compound & system & theory & remark & transition level above valence band of amorphous In3GaZn2O8 (+2/+1) [eV] & transition level below conduction band of amorphous In3GaZn2O8 (+2/+1) [eV] & transition level above valence band of amorphous Al2O3 (+2/+1) [eV] & transition level below conduction band of amorphous Al2O3 (+2/+1) [eV] \\
\hline
O vacancy near the amorphous Al$_2$O$_3$/amorphous In$_3$GaZn$_2$O$_8$ interface & 3-coordinated site (all In) in amorphous In$_3$GaZn$_2$O$_8$, 4.2 Å away from interface 2 & HSE06 & one site in one model; one charge is only metastable; the defect moves or rebonds away from this site; not converged with the cell's size; a lower structure may be missing; this method missed its lab check & 3.61 & -1.35 & 4.10 & 1.34 \\